Calculated properties

crystal	symmetry	case	method	remark	surface energy [J/m^2]
intermetallic AuAg2Sn	I-4m2, No. 119	(100) facet, 8.6 Å film	MACE-MPA-0 (machine-learned potential)	-	0.63
alpha″-Fe8N	-	(101) facet, 12.4 Å film	DFT-HSE06	doubtful: it includes the strain energy of another functional's geometry	2.25
Sc4AsTe3	I4/mmm, No. 139	(100) facet, 8.5 Å film	PET-MAD-S 1.6 (machine-learned potential)	-	0.40
lanthanum silver tin germanide LaAg2SnGe	I4mm, No. 107	(100) facet, 8.8 Å film	PET-OMAD-S (machine-learned potential)	-	0.95